{"compound": "a-InGaZnO (In:Ga:Zn = 4:1:1)", "system": "O atom (bonded to 1 In, 1 Ga and 1 Zn; to 1 In, 1 Ga and 2 Zn without the defect; 3.19 Å from the defect) at an O vacancy (charge +2; the missing O was bonded to 2 In and 1 Ga; nearest metals Ga at 2.2 Å, In at 2.3 Å, In at 2.4 Å, Zn at 3.0 Å and In at 3.0 Å)", "method": "r2SCAN", "remark": "not checked against measurements; a learned potential made the glass; includes a lasting rearrangement of the glass; without the cell's charged background, about 0.2 eV higher per unit of positive charge; with the core hole its sign may differ", "O 1s binding energy shift without final-state effects, relative to the O average in the defect-free film [eV]": 0.00, "initial-state chemical shift of the O 1s XPS binding energy from the same atom's defect-free value [eV]": -0.69}
{"compound": "a-InGaZnO (In:Ga:Zn = 10:1:1)", "system": "O atom (bonded to 2 In and 1 Zn; 2.88 Å from the defect) at an O vacancy holding one H (charge +1; as H on metal; the missing O was bonded to 3 In and 1 Zn; nearest metals In at 2.2 Å, In at 2.3 Å, Zn at 2.7 Å, In at 2.7 Å and Zn at 3.6 Å)", "method": "r2SCAN", "remark": "not checked against measurements; a learned potential made the glass; without the cell's charged background, about 0.2 eV higher per unit of positive charge; with the core hole its sign may differ", "O 1s binding energy shift without final-state effects, relative to the O average in the defect-free film [eV]": -0.43, "initial-state chemical shift of the O 1s XPS binding energy from the same atom's defect-free value [eV]": 0.06}
{"compound": "a-InGaZnO (In:Ga:Zn = 1:4:1)", "system": "O atom (bonded to 3 Ga; 2.32 Å from the defect) at interstitial H (charge -1; as H on metal; nearest metals Ga at 1.6 Å, Ga at 1.8 Å, Zn at 2.8 Å, Ga at 3.1 Å and In at 3.2 Å)", "method": "r2SCAN", "remark": "not checked against measurements; a learned potential made the glass; usually not the lowest form at this charge; without the cell's charged background, about 0.2 eV higher per unit of positive charge; with the core hole its sign may differ", "O 1s binding energy shift without final-state effects, relative to the O average in the defect-free film [eV]": 0.69, "initial-state chemical shift of the O 1s XPS binding energy from the same atom's defect-free value [eV]": -0.08}
{"compound": "amorphous oxide of In and Ga in the atomic ratio 1:1", "system": "O atom (bonded to 2 In and 1 Ga; 2.90 Å from the defect) at interstitial H (charge +1; as a hydroxyl; nearest metals Ga at 2.3 Å, Ga at 2.4 Å, Ga at 2.7 Å, Ga at 2.8 Å and In at 2.9 Å)", "method": "r2SCAN", "remark": "not checked against measurements; a learned potential made the glass; without the cell's charged background, about 0.2 eV higher per unit of positive charge; with the core hole its sign may differ", "O 1s binding energy shift without final-state effects, relative to the O average in the defect-free film [eV]": -0.39, "initial-state chemical shift of the O 1s XPS binding energy from the same atom's defect-free value [eV]": 0.08}
{"compound": "amorphous oxide of Ga and Zn in the atomic ratio 1:2", "system": "O atom (bonded to 2 Ga and 1 Zn; to 1 Ga and 3 Zn without the defect; 3.47 Å from the defect) at an O vacancy holding one H (charge +1; as H on metal; the missing O was bonded to 1 Ga and 3 Zn; nearest metals Zn at 1.7 Å, Zn at 2.3 Å, Zn at 2.5 Å, Zn at 2.6 Å and Ga at 3.3 Å)", "method": "r2SCAN", "remark": "not checked against measurements; a learned potential made the glass; includes a lasting rearrangement of the glass; without the cell's charged background, about 0.2 eV higher per unit of positive charge; with the core hole its sign may differ", "O 1s binding energy shift without final-state effects, relative to the O average in the defect-free film [eV]": -0.58, "initial-state chemical shift of the O 1s XPS binding energy from the same atom's defect-free value [eV]": -0.62}
{"compound": "amorphous Ga-Zn oxide (Ga:Zn = 2:1)", "system": "O atom (bonded to 1 Ga and 2 Zn; 2.76 Å from the defect) at an O vacancy holding two H (charge +2; as one H on metal and a hydroxyl; the missing O was bonded to 2 Ga and 1 Zn; nearest metals Ga at 1.8 Å, Ga at 1.9 Å, Zn at 3.2 Å, Ga at 3.4 Å and Ga at 3.5 Å)", "method": "r2SCAN", "remark": "not checked against measurements; a learned potential made the glass; without the cell's charged background, about 0.2 eV higher per unit of positive charge; with the core hole its sign may differ", "O 1s binding energy shift without final-state effects, relative to the O average in the defect-free film [eV]": -0.06, "initial-state chemical shift of the O 1s XPS binding energy from the same atom's defect-free value [eV]": 0.91}
{"compound": "amorphous In2O3", "system": "O atom (bonded to 4 In; 3.54 Å from the defect) at an O vacancy (charge 0; the missing O was bonded to 3 In; nearest metals In at 1.9 Å, In at 2.0 Å, In at 2.3 Å, In at 2.5 Å and In at 3.4 Å)", "method": "r2SCAN", "remark": "not checked against measurements; a learned potential made the glass; it may ionize in a larger cell; includes a lasting rearrangement of the glass; with the core hole its sign may differ", "O 1s binding energy shift without final-state effects, relative to the O average in the defect-free film [eV]": 0.27, "initial-state chemical shift of the O 1s XPS binding energy from the same atom's defect-free value [eV]": 0.04}
{"compound": "amorphous In-Ga-Zn oxide (In:Ga:Zn = 1:3:2)", "system": "O atom (bonded to 1 Ga and 3 Zn; 3.10 Å from the defect) at an O vacancy (charge 0; the missing O was bonded to 2 In and 2 Zn; nearest metals Zn at 1.4 Å, In at 1.8 Å, Zn at 2.3 Å, In at 3.1 Å and Zn at 3.2 Å)", "method": "r2SCAN", "remark": "not checked against measurements; a learned potential made the glass; with the core hole its sign may differ", "O 1s binding energy shift without final-state effects, relative to the O average in the defect-free film [eV]": 0.50, "initial-state chemical shift of the O 1s XPS binding energy from the same atom's defect-free value [eV]": -0.07}
{"compound": "a-InGaZnO (In:Ga:Zn = 1:3:6)", "system": "O atom (neighbours Zn at 1.89 Å (which has 4 O), Zn at 2.02 Å (4 O), Ga at 2.02 Å (5 O), Zn at 2.03 Å (4 O); 3.12 Å from the defect) at an O vacancy with one H 3.6 Å away (charge -1; as H on metal; the missing O was bonded to 4 Zn; the metals nearest to the vacant site are Zn at 1.6 Å, In at 1.6 Å, Zn at 1.9 Å, Zn at 3.3 Å and Zn at 3.5 Å)", "method": "r2SCAN", "remark": "not checked against measurements; a learned potential made the glass; metals trap two of the electrons, and in HSE06 such forms are almost never as stable as charge +1; without the cell's charged background, about 0.2 eV higher per unit of positive charge; with the core hole its sign may differ", "O 1s binding energy shift without final-state effects, relative to the O average in the defect-free film [eV]": -0.20, "initial-state chemical shift of the O 1s XPS binding energy from the same atom's defect-free value [eV]": -0.51}
{"compound": "amorphous oxide of In and Zn in the atomic ratio 1:1", "system": "O atom (bonded to 3 In and 1 Zn; 2.97 Å from the defect) at interstitial H (charge +1; as a hydroxyl; nearest metals In at 2.6 Å, In at 2.7 Å, In at 2.7 Å, In at 2.8 Å and In at 2.9 Å)", "method": "r2SCAN", "remark": "not checked against measurements; a learned potential made the glass; without the cell's charged background, about 0.2 eV higher per unit of positive charge; with the core hole its sign may differ", "O 1s binding energy shift without final-state effects, relative to the O average in the defect-free film [eV]": 0.36, "initial-state chemical shift of the O 1s XPS binding energy from the same atom's defect-free value [eV]": 0.11}
{"compound": "amorphous oxide of In and Zn in the atomic ratio 5:1", "system": "O atom (bonded to 4 In; 3.56 Å from the defect) at interstitial H (charge +1; as a hydroxyl; nearest metals Zn at 2.5 Å, In at 2.6 Å, In at 2.7 Å, In at 2.9 Å and In at 3.1 Å)", "method": "r2SCAN", "remark": "not checked against measurements; a learned potential made the glass; without the cell's charged background, about 0.2 eV higher per unit of positive charge; with the core hole its sign may differ", "O 1s binding energy shift without final-state effects, relative to the O average in the defect-free film [eV]": -0.02, "initial-state chemical shift of the O 1s XPS binding energy from the same atom's defect-free value [eV]": -0.11}
{"compound": "amorphous oxide of Ga and Zn in the atomic ratio 5:1", "system": "O atom (bonded to 3 Ga; 2.20 Å from the defect) at an O vacancy (charge +2; the missing O was bonded to 2 Ga and 1 Zn; nearest metals Ga at 1.6 Å, Ga at 2.4 Å, Zn at 2.8 Å, Ga at 3.4 Å and Ga at 3.6 Å)", "method": "r2SCAN", "remark": "not checked against measurements; a learned potential made the glass; without the cell's charged background, about 0.2 eV higher per unit of positive charge; with the core hole its sign may differ", "O 1s binding energy shift without final-state effects, relative to the O average in the defect-free film [eV]": -0.01, "initial-state chemical shift of the O 1s XPS binding energy from the same atom's defect-free value [eV]": 0.31}